DFT results

TiPo in P63/mmc, no. 194, (10-10) surface plane, 6.4 Å thick layer by PBEsol => specific surface energy 0.2 J m⁻²
Rh5W in P-62m, no. 189, (10-10) surface plane, 12.2 Å thick layer by r²SCAN+D3(BJ)-ATM+SOC (remark: doubtful: it includes the strain energy of another functional's geometry) => specific surface energy 3.1 J m⁻²
In5As2Sb3 in C2/m, no. 12, point defect V_Sb (q = 0) (site 1 of 2), simulation box of 30 atoms by HSE06 => density of states within about 0.4 eV of the Fermi energy 0.369 states/eV per atom
Co3C2Se2O10 in C2/m, no. 12, point defect Co_Se (q = 0), simulation box of 34 atoms by AM05 (remark: doubtful: the moment doesn't fit the electron count, so bands are partly filled on this k-mesh) => net spin magnetic moment per cell 18.5 μB, maximum local spin moment 2.606 μB
Ca2Ag in I4/mmm, (100) surface, 9.2 Å film by PBEsol => specific surface energy 0.8 J m⁻²
Sn2Rh in I4/mcm, no. 140, (101) surface plane, 6.4 Å thick layer by r2SCAN => specific surface energy 0.8 J m⁻²
AcCsSSe in R3m, no. 160, point defect Cu_i (q = 0), simulation box of 28 atoms by r2SCAN (remark: doubtful) => net spin magnetic moment per cell 0.239 μB, maximum local spin moment 0.009 μB
PtIr2Ge4 in C2/m, no. 12, (001) surface plane, 11.3 Å thick layer by PBEsol => E_vac − E_F 4.8 eV
cubic antiperovskite Na3TeH by r2SCAN => longitudinal sound velocity v_l (polycrystalline) 4.139 km s⁻¹, v_t (polycrystal) 2.562 km s⁻¹, θ_D from the mean sound velocity 304.7 K
Mo2TaCN2 in P-6m2, no. 187, (11-20) surface plane, 4.3 Å thick layer by r2SCAN => average distance from each atom to its closest neighbor 2.074 Å, separation of the film's two opposite outermost atomic planes 2.793 Å, shortest interatomic contact 2.029 Å
Y3Se in C2/m, no. 12 by BLYP => density of states within about 0.4 eV of the Fermi energy 1.294 states/eV per atom
ZnInScSe3 in P21/m, no. 11, (100) surface plane, 14.6 Å thick layer by N12 => calculated smallest direct gap 1.316 eV
In9Ag2Sr3 in C2/m, no. 12, point defect H_i (q = 0), simulation box of 28 atoms by PBEsol => density of states within about 0.4 eV of the Fermi energy 0.293 states/eV per atom
Ag2Ti3 in I4/mmm, no. 139, point defect Ti_Ag (q = 0), simulation box of 25 atoms by mBEEF => density of states within about 0.4 eV of the Fermi energy 1.147 states/eV per atom
LaPt3Cu2 in P6/mmm, neutral La-on-Cu antisite, 36-atom cell by HSE06 => density of states within about 0.4 eV of the Fermi energy 0.365 states/eV per atom
AgIr2Mg3 in P4/mmm, no. 123, (110) surface plane, 11.2 Å thick layer by MS-PBEl (remark: doubtful: it includes the strain energy of another functional's geometry) => specific surface energy 1.6 J m⁻²